First-principles data

formula & symmetry & system & functional & remark & volumetric strain [%] \\
\hline
LiBiO3 & R-3c & at 8 GPa & PBEsol & - & -5.846 \\
SrAl2HfO6 & R32, No. 155 & at 8 GPa & r2SCAN & - & -3.729 \\
Na3TaNb2O9 & P-3m1, No. 164 & at 5 GPa & PBE & - & -2.514 \\
RbInS2 & I-42d, No. 122 & at 1.5 GPa & PBEsol & - & -6.307 \\
Ba2SnTiO6 & P4/mmm, No. 123 & at 8 GPa & PBE & - & -4.748 \\
PbSi5C5Sn & P3m1, No. 156 & at 4 GPa & rev-vdW-DF2 & - & -4.455 \\
TaCo3 & R-3m & at 5 GPa & PBEsol & - & -1.737 \\
rutile tantalum dioxide & P42/mnm, No. 136 & at 6 GPa & PBEsol & - & -2.067 \\
Pb2ZrTaO6 & P4/mmm, No. 123 & at 4 GPa & r2SCAN & - & -2.043 \\
β-quartz GeO2 & P6222 & at 9 GPa & LDA & - & -10.84 \\
Co2HfSi2 & I4/mmm, No. 139 & at 4 GPa & PBE & - & -1.978 \\
Zr3C2 & P63/mmc & at 4 GPa & PBEsol & - & -2.816 \\
1T-titanium ditelluride & P-3m1, No. 164 & at 1 GPa & PBE+D3(BJ) & - & -2.208 \\
nordenskiöldine (CaB2SnO6) & - & at 6 GPa & PBEsol & - & -4.480 \\
ilmenite-type magnesium metagermanate & - & at 6 GPa & PBEsol & - & -3.127 \\
Cu2SbBr & P3m1, No. 156 & at 2 GPa & PBE+D3(BJ) & - & -4.819 \\
PbBi2SnO6 & R32, No. 155 & at 5 GPa & PBEsol & - & -5.747 \\
Sn5MgO6 & P4mm, No. 99 & at 8 GPa & r²SCAN+D3(BJ) & - & -14.78 \\
SnSb2O4 & R-3m, No. 166 & at 2 GPa & PBE+D3(BJ) & - & -3.502 \\
Zr2Ni & I4/mcm, No. 140 & at 4 GPa & PBEsol & - & -2.893 \\
InAl2P3 & P3m1, No. 156 & at 4 GPa & PBE & - & -4.755 \\
niobium tetrachloride (NbCl4) & C2/m, No. 12 & at 1 GPa & PBE+D3(BJ) & doubtful & -5.205 \\
SnZrS2 & R-3m, No. 166 & at 1 GPa & PBEsol & - & -1.922 \\
WMoN2 & P3m1 & at 2 GPa & PBEsol & - & -0.504 \\